Computed values

DFT (PBEsol) run on RhCoAl2 (Fm-3m, No. 225), point defect Fe(Co), 1 out of 8 finished: ΔE_sub = 0.25 eV